{"formula": "CdCN2", "sg": "R-3m", "case": "-0.8% biaxial strain in the (0001) plane", "xc": "GLLB-SC", "remark": "doubtful", "hole effective mass (harmonic mean over directions) [m0]": 0.678}
{"formula": "SrNiSi2", "sg": "No. 63", "case": "on the lattice of SrNiGe2", "xc": "PBEsol", "N(E) within ~0.2 eV of EF [states/eV per atom]": 0.508}
{"formula": "TiVCSi", "sg": "No. 164", "xc": "PET-OMAD-S (machine-learned potential)", "elastic stiffness constant C44 [GPa]": 171.0, "polycrystalline Poisson's ratio ν (Hill average)": 0.219, "longitudinal sound velocity vl (polycrystalline) [km s⁻¹]": 8.443, "speed of sound (shear waves, polycrystal) [km s⁻¹]": 5.062, "elastic Debye temperature θD [K]": 732.5}
{"formula": "VWS3Se", "sg": "No. 156", "case": "at 6 GPa", "xc": "r2SCAN+D3(BJ)", "ΔV/V0 [%]": -8.884}